compound, symmetry, case, theory, remark, result
Si3Ge (space group P-4m2) in which O replaces 2.08% of the Si atoms (7.5×10²⁰ cm⁻³), -, "ordered alloy, periodic array of neutral dopants, site beside 2 Si and 2 Ge, at the undoped r2SCAN lattice, site symmetry mm2, no spin-orbit coupling", HSE06 on r2SCAN geometries, not checked against measurements, shift on doping of the lowest level into which the valence band edge splits -0.181 eV; spectral weight of the lowest level into which the valence band edge splits 75 %; shift on doping of the second-lowest level into which the valence band edge splits 0.769 eV; spectral weight of the second-lowest level into which the valence band edge splits 14 %
zinc-blende InP, -, "Mg replacing In adjacent to a vacancy on the P sublattice, charge 0, atom: Mg with 3 P at 2.45 to 2.46 Å, part of the defect", PBEsol ΔSCF on r2SCAN geometries, "such values missed their lab check, which had only other elements; one k-point can split like atoms by about 0.3 eV; the frozen core may make Mg's shifts 10 to 20% too large", core-level Mg 2p binding-energy shift (relative to Mg on In's site at charge -1) 0.86 eV
AlH2(Me-amd) fragment at the Al/Ni-terminated NiAl (110) surface, -, "Me-amd: N,N'-dimethylacetamidinate", detailed balance with unit sticking on rev-vdW-DF2, this method missed its lab check on binding energies, log10 of the desorption rate constant in s⁻¹ (300 °C) -1.2; log10 of the desorption rate constant in s⁻¹ (400 °C) 1.5
one NO molecule on free-standing graphene with a single-ring six-atom vacancy cluster edged by 6 C-H groups (one H per rim carbon), -, -, HSE06-D3(BJ) on r2SCAN+rVV10 geometries, "r2SCAN+rVV10 missed its lab check on the few such cases measured; bonds of the sheet break open; the molecule pulls one of the sheet's atoms from its place; one such state, which may not be the lowest", energy relative to the free gas (chemisorbed) 0.319 eV
gaseous GeH2(iBu), -, name: dihydrido(isobutyl)germanium, binary-encounter-Bethe (BEB) theory on G0W0 levels//ωB97X-D3(BJ), not checked against measurements, total electron-impact ionization cross section at 10 eV 0.338 Å²; total electron-impact ionization cross section at 12 eV 0.852 Å²; total electron-impact ionization cross section at 15 eV 2.79 Å²; total electron-impact ionization cross section at 20 eV 6.70 Å²; total electron-impact ionization cross section at 30 eV 12.1 Å²; total electron-impact ionization cross section at 50 eV 16.0 Å²
BN, F-43m, "C replacing N, net spin 1 μB at charge 0 and 0 μB at charge -1", HISS + one-dimensional multiphonon theory with HSE06 coupling, "from an extrapolated curve; near or past the s-wave limit, so it only shows fast capture; such values missed their lab check badly, and real capture can be far faster", direct multiphonon capture cross-section at 300 K (hole capture at charge -1) 3.8e-13 cm²
wurtzite GaN, P6_3mc, "Sc replacing Ga, charge 0, atom: N with 3 Ga at 1.93 to 1.94 Å and 1 Sc at 2.06 Å, 2.1 Å from the defect", r2SCAN ΔSCF, such values missed their lab check, core-level N 1s binding-energy shift (relative to the perfect crystal) -0.40 eV; initial-state part of the N 1s shift (relative to the perfect crystal) -0.45 eV; final-state (screening) part of the N 1s shift (relative to the perfect crystal) 0.05 eV
bond scission HCOOH(a) → CHOH(a) + O(a) on Mo(321) with an ethylbenzene adlayer of 1.2 molecules/nm², -, "1.67 nm² cell, PhEt: ethylbenzene", RPBE//rev-vdW-DF2, -, activation barrier from the adsorbed reactant 0.41 eV; reverse activation barrier from the separately adsorbed products 1.67 eV